First-principles data

| crystal | space group | theory | result |
|---|---|---|---|
| Hf6N | P-31c | DFT (r2SCAN) | DOS at E_F with SOC 0.68 per eV per atom; cohesive energy per atom with spin-orbit coupling (SOC) 6.46 eV/atom |
| monoclinic Y₄SbPS₂ | P2/m, no. 10 | DFT (r2SCAN) | DOS at E_F with SOC 0.35 per eV per atom |